Compound & Space group & System & Method & Result \\
\hline
ZrTiZn4 & F-43m & +1.5% biaxial strain in the (001) plane & PBEsol+DMFT & largest lasting moment of a d shell in the paramagnet 1.141 μB; largest instantaneous moment of a d shell 1.980 μB; mass enhancement of the quasiparticles 1.689 \\
tetragonal Co2PdPt5 intermetallic & I4/mmm, no. 139 & - & PBEsol+DMFT & largest lasting moment of a d shell in the paramagnet 1.743 μB; largest instantaneous moment of a d shell 1.970 μB; mass enhancement of the quasiparticles 3.749 \\
monoclinic As1 Ni1 Sb1 & P2_1/c, no. 14 & at the lattice parameters of IrSbAs & PBEsol+DMFT & largest lasting moment of a d shell in the paramagnet 0.069 μB; largest instantaneous moment of a d shell 1.016 μB; mass enhancement of the quasiparticles 1.148 \\
hexagonal holmium cobalt boride HoCo3B2 & P6/mmm, no. 191 & +1.5% uniaxial deformation along [11-20] & PBEsol+DMFT & largest lasting moment of a d shell in the paramagnet 0.142 μB; largest instantaneous moment of a d shell 1.417 μB; mass enhancement of the quasiparticles 1.318 \\
monoclinic Nb10SnPb intermetallic & C2/m, no. 12 & -2.25% uniaxial deformation along [100], cell otherwise fixed & PBEsol+DMFT & largest lasting moment of a d shell in the paramagnet 0.138 μB; largest instantaneous moment of a d shell 1.749 μB; mass enhancement of the quasiparticles 1.110 \\
orthorhombic Cl1 Cu1 S2 & C222_1, no. 20 & - & PBEsol+DMFT & largest lasting moment of a d shell in the paramagnet 0.005 μB; largest instantaneous moment of a d shell 0.454 μB \\
TiNbAl6 & Cmmm & - & PBEsol+DMFT & largest lasting moment of a d shell in the paramagnet 0.162 μB; largest instantaneous moment of a d shell 1.728 μB; mass enhancement of the quasiparticles 1.128 \\
Mg2ZnCo2O5 & Imm2 & - & PBEsol+DMFT & largest lasting moment of a d shell in the paramagnet 2.858 μB; largest instantaneous moment of a d shell 2.882 μB \\
orthorhombic titanium manganese tin oxide TiMnSn2O8 & Immm, no. 71 & - & PBEsol+DMFT & largest lasting moment of a d shell in the paramagnet 3.008 μB; largest instantaneous moment of a d shell 3.200 μB \\
tetragonal La1 N1 Rh1 Si1 & P4/nmm, no. 129 & - & PBEsol+DMFT & largest lasting moment of a d shell in the paramagnet 0.047 μB; largest instantaneous moment of a d shell 1.161 μB; mass enhancement of the quasiparticles 1.022 \\
hexagonal tungsten vanadium telluride WVTe4 & P-6m2, no. 187 & - & PBEsol+DMFT & largest lasting moment of a d shell in the paramagnet 0.771 μB; largest instantaneous moment of a d shell 2.009 μB; mass enhancement of the quasiparticles 1.739 \\
HfZrTiS6 & P3m1 & - & PBEsol+DMFT & largest lasting moment of a d shell in the paramagnet 0.000 μB; largest instantaneous moment of a d shell 1.412 μB \\